{"formula": "GaAl₃Sb₃P", "sg": "R3m", "xc": "TASK", "electron band mass [m0]": 0.16}
{"formula": "AsPO₂F₆", "sg": "P1̄", "xc": "r2SCAN+D3(BJ)", "electron band mass [m0]": 1.14}
{"formula": "Na₃SbS₄", "sg": "P4̄3m", "xc": "DFT-r2SCAN", "remark": "doubtful", "electron band mass [m0]": 0.43}
{"formula": "CdAg₂GeSeS₃", "sg": "Cm", "xc": "DFT-r2SCAN", "electron band mass [m0]": 0.14}
{"formula": "HgSiF6", "sg": "R-3", "xc": "PBEsol+D3", "electron band mass [m0]": 0.58}
{"formula": "Ga₃BP₄", "sg": "R3m", "xc": "r2SCAN+D4", "electron band mass [m0]": 0.24}
{"formula": "RbNaS", "sg": "P4₂/mmc", "xc": "DFT-PBEsol", "electron band mass [m0]": 0.31}
{"formula": "InPdHfLi", "sg": "F4̄3m", "xc": "DFT-r2SCAN", "electron band mass [m0]": 0.84}
{"formula": "NaBrF₄", "sg": "I4̄", "xc": "DFT-r2SCAN", "electron band mass [m0]": 2.14}
{"formula": "InSbTeSSe", "sg": "Pm", "xc": "SCAN+rVV10", "electron band mass [m0]": 0.20}
{"formula": "MgAu2O4", "sg": "I41/a", "xc": "PBEsol+D3", "electron band mass [m0]": 4.48}
{"formula": "YAlO₃", "sg": "P2₁/m", "xc": "N12", "electron band mass [m0]": 0.49}
{"formula": "Cd₂PCl₂", "sg": "C2/m", "xc": "DFT-PBEsol", "electron band mass [m0]": 0.34}
{"formula": "NbTl₂NaSe₄", "sg": "I4̄2m", "xc": "DFT-PBEsol", "remark": "doubtful", "electron band mass [m0]": 0.84}
{"formula": "Sr₂BaO₃", "sg": "Immm", "xc": "AM05", "remark": "doubtful", "electron band mass [m0]": 0.49}
{"formula": "TiSrLi₂O₄", "sg": "I4̄2m", "xc": "r2SCAN+SOC", "electron band mass [m0]": 2.89}
{"formula": "GaAl₇C₂O₈", "sg": "Cm", "xc": "r2SCAN+D4", "electron band mass [m0]": 0.39}
{"formula": "GaPbTlF₆", "sg": "P3", "xc": "TASK", "electron band mass [m0]": 0.81}
{"formula": "BaKSb", "sg": "F4̄3m", "xc": "r2SCAN+D4", "remark": "doubtful", "electron band mass [m0]": 0.25}
{"formula": "AlRhCl₆", "sg": "C2", "xc": "rVV10", "remark": "doubtful", "electron band mass [m0]": 3.72}
{"formula": "Pb₂ZrBaO₆", "sg": "P4mm", "xc": "mBJ", "electron band mass [m0]": 0.24}
{"formula": "SiC₂O₄", "sg": "C2/c", "xc": "HLE17", "remark": "doubtful", "electron band mass [m0]": 5.10}
{"formula": "BiSr₂I", "sg": "R3̄m", "xc": "DFT-r2SCAN", "electron band mass [m0]": 0.39}
{"formula": "Zn2Si2P2SbAs", "sg": "P1", "xc": "DFT-PBEsol", "electron band mass [m0]": 0.22}